Calculated properties

formula	symmetry	case	method	remark	result
zirconium disilicide	Cmcm	C49, cell axes c < a < b, [010] tensile loading with transverse stresses relaxed to zero	r2SCAN	-	true tensile stress at 1% strain 1.54 GPa; true tensile stress at 2.5% strain 3.79 GPa; true tensile stress at 5% strain 7.31 GPa; true tensile stress at 7.5% strain 10.3 GPa; true tensile stress at 10% strain 13.0 GPa; true tensile stress at 12.5% strain 15.5 GPa
RuO2	P42/mnm	rutile-type structure, in tension along [001], other stresses relaxed	PBEsol	past the first instability in r2SCAN	true tensile stress at 15% strain 53.8 GPa; true tensile stress at 17.5% strain 57.2 GPa; true tensile stress at 20% strain 58.5 GPa; true tensile stress at 21.2% strain 57.9 GPa; true tensile stress at 22.5% strain 56.0 GPa
VAl3	I4/mmm	D022 structure, in tension along [001], other stresses relaxed	r2SCAN	run without spin, though a magnetic state lies lower at the highest stress	true tensile stress at 1% strain 2.66 GPa; true tensile stress at 2.5% strain 6.47 GPa; true tensile stress at 5% strain 12.3 GPa; true tensile stress at 7.5% strain 17.3 GPa; true tensile stress at 10% strain 21.6 GPa; true tensile stress at 12.5% strain 25.1 GPa
TiN	Fm-3m	ordered alloy with Cr on 1 of 8 Ti sites, neutral Ti7CrN8 cell of symmetry Fm-3m, in tension along [100], other stresses relaxed	r2SCAN	the structure may change to another form before the highest stress; the magnetic moment jumps along the path	true tensile stress at 7.5% strain 24.6 GPa; true tensile stress at 10% strain 24.5 GPa; true tensile stress at 12.5% strain 26.7 GPa; true tensile stress at 15% strain 28.1 GPa; true tensile stress at 17.5% strain 28.7 GPa; true tensile stress at 20% strain 28.8 GPa
Ru	P63/mmc	ordered alloy with P on 1 of 16 Ru sites, neutral Ru15P cell of symmetry Pm, in tension along [0001], other stresses relaxed	PBEsol	the cell distorts with no load, and only one orientation of that was followed	true tensile stress at 1% strain 4.43 GPa; true tensile stress at 2.5% strain 10.7 GPa; true tensile stress at 5% strain 20.4 GPa; true tensile stress at 7.5% strain 28.4 GPa; true tensile stress at 8.8% strain 31.3 GPa; true tensile stress at 10% strain 33.3 GPa
trinickel aluminide	Pm-3m	L12, pulled along [111], free to relax laterally and in shear	r2SCAN	past the first instability in PBEsol	true tensile stress at 27.5% strain 34.4 GPa
tantalum trialuminide	I4/mmm	D0_22, constant P = 8 GPa, tension ∥ [100], other stress components relaxed, stress and strain relative to the hydrostatically compressed cell	RPBE	-	true tensile stress at 1% strain 2.29 GPa; true tensile stress at 2.5% strain 5.63 GPa; true tensile stress at 5% strain 11.0 GPa; true tensile stress at 7.5% strain 15.8 GPa; true tensile stress at 10% strain 19.6 GPa; true tensile stress at 12.5% strain 22.4 GPa
BAs	F-43m	under a constant hydrostatic tension of 2 GPa, in tension along [100], other stresses relaxed, stress and strain counted from the hydrostatic state	RPBE	-	true tensile stress at 30% strain 42.4 GPa; true tensile stress at 32.5% strain 42.3 GPa; true tensile stress at 35% strain 41.8 GPa; true tensile stress at 37.5% strain 40.9 GPa
vanadium aluminum carbide	P63/mmc	MAX phase, uniaxial tension along [2-1-10], all other stress components relaxed	PBEsol	past the first instability in r2SCAN	true tensile stress at 20% strain 33.1 GPa; true tensile stress at 22.5% strain 33.9 GPa; true tensile stress at 25% strain 33.9 GPa; true tensile stress at 27.5% strain 22.2 GPa
Co	Fm-3m	in tension along [100], other stresses relaxed	r2SCAN	past the first instability in PBEsol	true tensile stress at 23.1% strain 30.5 GPa; true tensile stress at 23.8% strain 30.9 GPa; true tensile stress at 25% strain 31.9 GPa; true tensile stress at 27.5% strain 33.9 GPa; true tensile stress at 30% strain 35.3 GPa; true tensile stress at 32.5% strain 36.2 GPa
copper	Fm-3m	ordered Zn-for-Cu substitution (1 per 16 Cu sites), neutral Cu15Zn cell of space group Im-3m, uniaxial tension along [110], other stress components relaxed	RPBE	-	true tensile stress at 10% strain 3.85 GPa
molybdenum	Im-3m	ordered S-for-Mo substitution (1 per 16 Mo sites), P4mm Mo15S cell, zero net charge, [100] tensile loading, transverse and shear stresses relaxed	PBEsol	the cell distorts with no load, and only one orientation of that was followed	true tensile stress at 15% strain 21.5 GPa; true tensile stress at 17.5% strain 20.7 GPa
niobium nitride	Fm-3m	tensile axis ∥ [210], all other σij = 0	RPBE	in r2SCAN the structure is unstable, or nearly so, even before it's strained	true tensile stress at 7.3% strain 14.1 GPa; true tensile stress at 7.5% strain 13.6 GPa
aluminum nitride	P63mc	ordered Te-for-N substitution (1 per 8 N sites), wurtzite-type, uncharged Al8N7Te cell in space group P3m1, [0001] tensile loading with all other stresses relaxed to zero	RPBE	the structure may change to another form before the highest stress	true tensile stress at 9.1% strain 10.5 GPa; true tensile stress at 11.6% strain 14.4 GPa; true tensile stress at 14.1% strain 17.6 GPa; true tensile stress at 16.6% strain 19.8 GPa; true tensile stress at 18.4% strain 20.3 GPa; true tensile stress at 19.1% strain 20.2 GPa
ruthenium monosilicide	Pm-3m	under uniaxial strain perpendicular to (100), in-plane lattice parameters fixed	r2SCAN	run without spin, though a magnetic state lies lower at the highest stress; past the first instability in r2SCAN	true tensile stress at 30% strain 46.6 GPa; true tensile stress at 33% strain 47.4 GPa; true tensile stress at 36% strain 48.1 GPa; true tensile stress at 39% strain 48.5 GPa; true tensile stress at 42% strain 48.6 GPa; true tensile stress at 45% strain 48.3 GPa
indium phosphide	F-43m	ordered Mg-for-In substitution (1 per 8 In sites), F-43m In7MgP8 cell, zero net charge, [111] tensile loading, transverse and shear stresses relaxed	RPBE	-	true tensile stress at 15% strain 9.18 GPa; true tensile stress at 16.2% strain 9.05 GPa; true tensile stress at 17.5% strain 7.63 GPa
PtAl2	Fm-3m	fluorite-type structure, under a constant hydrostatic pressure of 8 GPa, in tension along [100], other stresses relaxed, stress and strain counted from the hydrostatic state	r2SCAN	past the first instability in r2SCAN	true tensile stress at 40% strain 39.6 GPa; true tensile stress at 42.5% strain 41.5 GPa; true tensile stress at 45% strain 43.1 GPa; true tensile stress at 47.5% strain 44.4 GPa; true tensile stress at 50% strain 45.6 GPa; true tensile stress at 52.5% strain 46.4 GPa
zirconium nitride	Fm-3m	under uniaxial strain perpendicular to (100), in-plane lattice parameters fixed	r2SCAN	-	true tensile stress at 1.2% strain 6.05 GPa; true tensile stress at 3% strain 13.7 GPa; true tensile stress at 6% strain 23.2 GPa; true tensile stress at 9% strain 29.3 GPa
sodium chloride	Fm-3m	tensile axis ∥ [111], all other σij = 0	RPBE	past the first instability in r2SCAN	true tensile stress at 37.5% strain 9.16 GPa; true tensile stress at 40% strain 9.36 GPa; true tensile stress at 42.5% strain 9.50 GPa; true tensile stress at 45% strain 9.60 GPa; true tensile stress at 47.5% strain 9.64 GPa; true tensile stress at 50% strain 9.63 GPa
Pd2Al3	P-3m1	D5₁₃ structure, uniaxial tension along [10-10], all other stress components relaxed	RPBE	-	true tensile stress at 1% strain 1.53 GPa; true tensile stress at 2.5% strain 3.56 GPa; true tensile stress at 5% strain 6.39 GPa; true tensile stress at 7.5% strain 8.68 GPa; true tensile stress at 10% strain 10.3 GPa; true tensile stress at 12.5% strain 11.5 GPa
titanium dioxide	P42/mnm	rutile-type, [100] uniaxial tension, all other stress components relaxed	RPBE	past the first instability in r2SCAN	true tensile stress at 2.5% strain 3.61 GPa; true tensile stress at 5% strain 7.30 GPa; true tensile stress at 7.5% strain 10.9 GPa; true tensile stress at 10% strain 14.3 GPa; true tensile stress at 12.5% strain 17.3 GPa; true tensile stress at 15% strain 19.9 GPa
diplatinum silicide	I4/mmm	tensile axis ∥ [001], all other σij = 0	RPBE	-	true tensile stress at 15% strain 19.1 GPa
titanium trialuminide	I4/mmm	D022 structure, [001] tensile loading, all other stress components relaxed to zero	r2SCAN	past the first instability in r2SCAN	true tensile stress at 22.5% strain 27.0 GPa; true tensile stress at 25% strain 27.5 GPa; true tensile stress at 27.5% strain 27.6 GPa; true tensile stress at 30% strain 27.4 GPa; true tensile stress at 32.5% strain 26.8 GPa
tungsten	Im-3m	ordered Bi-for-W substitution (1 per 16 W sites), neutral W15Bi supercell, space group Pm-3m, uniaxial tension along [100], transverse stresses relaxed	RPBE	-	true tensile stress at 15% strain 19.2 GPa; true tensile stress at 17.5% strain 18.7 GPa